DFT results

| formula | symmetry | system | theory | DOS within ~0.4 eV of EF [states/eV per atom] |
|---|---|---|---|---|
| orthorhombic BiCu₃Te₄ | No. 42 | - | r2SCAN | 0.527 |
| orthorhombic Ca₃Ga₂Ge₂ | No. 71 | neutral Ga self-interstitial, 35-atom cell | r2SCAN | 0.263 |